First-principles data

InBiTa2O8 in No. 2, biaxially strained by -0.8% in the (001) plane by DFT (r2SCAN) -> calculated smallest direct gap 3.647 eV
RhCuTe4 in No. 10 by MACE-MPA-0 (machine-learned potential) -> volume 25.9 Å³/atom